Computed values

crystal & space group & functional & longest Ge bond length in the first coordination shell [Å] \\
\hline
SnGeTi2O8 & Pmmm & DFT-PBEsol & 1.973 \\